## TiMnPd6Zn8 in I4/mmm
BEEF-vdW results
remark: doubtful
net magnetization: 0.16 μB per atom

## Nb2WTiO8 in Cmmm
PBEsol results
heat of formation: -2.55 eV per atom

## ZrTaIr6 in P4/mmm, neutral tantalum vacancy, 32-atom supercell, referenced to the pure elements
r2SCAN results
formation enthalpy: 5.97 eV

## In3Ga2PSb4(100) surface in Imm2, t_film = 8.8 Å
HSE06 results
calculated energy band gap: 1.07 eV

## HgZnS2 in Pm, neutral sulfur vacancy (site 2 of 6), 24-atom supercell, referenced to the pure elements
PBEsol results
formation enthalpy: 1.37 eV

## CoCuAl5 in R3m
r2SCAN results
atomic volume: 14.1 A^3/atom

## Ga4Se3S in Pmn21, neutral Ga vacancy (site 4 of 4), 32-atom cell
rVV10 results
remark: doubtful
total spin moment per cell: 0.423 μ_B
maximum local spin moment: 0.040 μ_B

## La2Cu3GaGe4 in P-4m2, lead replacing germanium (site 1 of 3), 1 in every 16 substituted
PBEsol results
substitution energy: 1.12 eV